DFT results

crystal	symmetry	method	lowering of the HSE06 energy gap when all spins are set parallel [eV]	HSE06 band gap in the ferromagnetic state [eV]
Rb3NaRu2O8	P-3m1	HSE06	0.17	2.44
trigonal potassium sodium ruthenium oxide K3NaRu2O8	P-3m1	HSE06	0.13	2.42